Compound & System & Functional & Remark & Ir-O distance in the transition state (breaking bond) [Å] & Magnitude of the transition state's imaginary frequency (rigid slab) [cm-1] & Net Bader charge on the adsorbate in the transition state [e] & Zero-point correction to the forward barrier [eV] \\
\hline
reaction Ir(acac)(CO)2* → Ir(CO)2* + acac* on Ir(111) precovered with 2.5 acac per nm² & 1.61 nm² cell, acac: acetylacetonate & rev-vdW-DF2 & DFT didn't follow the whole path & 2.12 & 76 & -0.88 & -0.05 \\